At the DFT (r2SCAN) level, Y/Nb co-doped tetragonal HfO2 (P42/nmc) with 6.25% Y and 6.25% Nb on the cation sites (in-plane cell vectors of the polar phase's (001) plane scaled by 0% biaxial strain, own orientation of lowest energy, one special quasi-random Hf28Y2Nb2O64 cell) (remark: the same calculation in r2SCAN+rVV10 missed its lab check) shows an energy relative to the polar o-phase (Pca2_1) film of 52.5 meV per formula unit.
At the DFT (LDA) level, antipolar Pbca-HfO2 with 12.5% of the host cations replaced by aluminum and 3.12% of the oxygen sites left vacant to compensate (in-plane cell vectors of the polar phase's (001) plane scaled by 0% biaxial strain, own orientation of lowest energy, one special quasi-random Hf28Al4O62 cell) (remark: not checked against measurements; a more distorted form of the stress-free polar phase is lower) shows an energy relative to the polar o-phase (Pca2_1) film of -3.9 meV per formula unit.
At the HSE06 on r2SCAN+rVV10 geometries level, monoclinic (P21/c) HfO2 with Sn on 6.25% of the cation sites (clamped to the polar phase's (001) plane at -2% biaxial strain, in its own lowest orientation, one quasi-random Hf30Sn2O64 cell) (remark: not checked against measurements) shows an energy relative to the polar o-phase (Pca2_1) film of -54.5 meV per formula unit.
According to HSE06 on r2SCAN+rVV10 geometries, tetragonal (P42/nmc) ZrO2:Gd with Gd at a cation-site fraction of 12.5% and compensating V_O at an O-site fraction of 3.12% (in-plane cell vectors of the polar phase's (001) plane scaled by 0% biaxial strain, own orientation of lowest energy, one special quasi-random Zr28Gd4O62 cell) (remark: the same calculation in r2SCAN+rVV10 missed its lab check; a more distorted form of the stress-free polar phase is lower; the tetragonal cell is distorted, and is tetragonal only on average) has an energy relative to the polar o-phase (Pca2_1) film of -21.4 meV per formula unit.
At the HSE06 on r2SCAN+rVV10 geometries level, antipolar orthorhombic (Pbca) ZrO2 with La on 12.5% of the cation sites and compensating vacancies on 3.12% of the O sites (clamped to the polar phase's (111) plane at 0% biaxial strain, in its own lowest orientation, one quasi-random Zr28La4O62 cell) (remark: not checked against measurements; the polar phase is strongly distorted) shows an energy relative to the polar o-phase (Pca2_1) film of 6.2 meV per formula unit.
At the r2SCAN+rVV10 level, ZrO2 (polar orthorhombic Pca2₁) doped with Ga on 12.5% of the cation sublattice and charge-balanced by vacancies on 3.12% of O sites (in-plane cell vectors of the polar phase's (001) plane scaled by 0% biaxial strain, own orientation of lowest energy, one special quasi-random Zr28Ga4O62 cell) (remark: not checked against measurements; the polar phase is strongly distorted; the best-oriented polar phase is strongly distorted) shows an energy relative to the polar o-phase (Pca2_1) film of 0.0 meV per formula unit.
According to DFT-PBEsol, Hf0.5Zr0.5O2 (polar orthorhombic Pca2₁) doped with Be on 3.12% of the cation sublattice and charge-balanced by vacancies on 1.56% of O sites (in-plane cell vectors of the polar phase's (001) plane scaled by -2% biaxial strain, own orientation of lowest energy, one special quasi-random Zr16Hf15BeO63 cell) (remark: not checked against measurements) has an energy relative to the polar o-phase (Pca2_1) film of -23.7 meV per formula unit.
According to DFT-PBEsol, N-substituted t-phase Hf0.5Zr0.5O2 (space group P42/nmc), 3.12% of anion sites N, 1.56% of O sites vacant for charge compensation (in-plane cell vectors of the polar phase's (111) plane scaled by -2% biaxial strain, own orientation of lowest energy, one special quasi-random Hf16Zr16O61N2 cell) (remark: the same calculation in r2SCAN+rVV10 missed its lab check) has an energy relative to the polar o-phase (Pca2_1) film of 6.4 meV per formula unit.
According to DFT (r2SCAN), non-polar orthorhombic (Pbcn) Hf0.5Zr0.5O2 with Ti on 12.5% of the cation sites (clamped to the polar phase's (001) plane at 0% biaxial strain, in its own lowest orientation, one quasi-random Hf14Zr14Ti4O64 cell) (remark: not checked against measurements) has an energy relative to the polar o-phase (Pca2_1) film of 33.8 meV per formula unit.
At the DFT (LDA) level, tetragonal (P42/nmc) Hf0.5Zr0.5O2:Sr with Sr at a cation-site fraction of 6.25% and compensating V_O at an O-site fraction of 3.12% (in-plane cell vectors of the polar phase's (001) plane scaled by +2% biaxial strain, own orientation of lowest energy, one special quasi-random Hf15Zr15Sr2O62 cell) (remark: the same calculation in r2SCAN+rVV10 missed its lab check; the tetragonal cell is distorted, and is tetragonal only on average) shows an energy relative to the polar o-phase (Pca2_1) film of -11.1 meV per formula unit.
According to DFT-PBEsol, the P21/c monoclinic phase of HfO2 with Sc dopants at 6.25% of cation sites and charge-neutralizing O vacancies at 1.56% of sites (in-plane cell vectors of the polar phase's (111) plane scaled by -3% biaxial strain, own orientation of lowest energy, one special quasi-random Hf30Sc2O63 cell) (remark: not checked against measurements; the monoclinic phase is strongly distorted) has an energy relative to the polar o-phase (Pca2_1) film of -22.3 meV per formula unit.
According to DFT (r2SCAN), antipolar orthorhombic (Pbca) ZrO2 with La on 6.25% of the cation sites and compensating vacancies on 1.56% of the O sites (clamped to the polar phase's (001) plane at -2% biaxial strain, in its own lowest orientation, one quasi-random Zr30La2O63 cell) (remark: not checked against measurements) has an energy relative to the polar o-phase (Pca2_1) film of -29.0 meV per formula unit.
At the DFT (r2SCAN) level, HfO2 (polar orthorhombic Pca2₁) doped with Ba on 6.25% of the cation sublattice and charge-balanced by vacancies on 3.12% of O sites (in-plane cell vectors of the polar phase's (001) plane scaled by 0% biaxial strain, own orientation of lowest energy, one special quasi-random Hf30Ba2O62 cell) (remark: not checked against measurements) shows an energy relative to the polar o-phase (Pca2_1) film of 0.0 meV per formula unit.
At the DFT-PBEsol level, tetragonal (P42/nmc) Hf0.5Zr0.5O2 with uncompensated vacancies on 3.12% of the O sites (clamped to the polar phase's (111) plane at 0% biaxial strain, in its own lowest orientation, one quasi-random Hf16Zr16O62 cell) (remark: the same calculation in r2SCAN+rVV10 missed its lab check) shows an energy relative to the polar o-phase (Pca2_1) film of 43.5 meV per formula unit.
According to DFT-PBEsol, polar orthorhombic (Pca21) Hf0.5Zr0.5O2 with Sr on 3.12% of the cation sites and compensating vacancies on 1.56% of the O sites (clamped to the polar phase's (001) plane at -1% biaxial strain, in its own lowest orientation, one quasi-random Zr16Hf15SrO63 cell) (remark: not checked against measurements) has an energy relative to the polar o-phase (Pca2_1) film of 0.0 meV per formula unit.
At the HSE06 on r2SCAN+rVV10 geometries level, antipolar ZrO2 (Pbca, No. 61) with 3.12% N occupancy of the anion positions and 1.56% of the O positions unoccupied to compensate (coherent with the polar phase's (001) plane at +2% biaxial strain, in its own energetically preferred orientation, Zr32O61N2 simulation cell) (remark: not checked against measurements) shows an energy relative to the polar o-phase (Pca2_1) film of -13.1 meV per formula unit.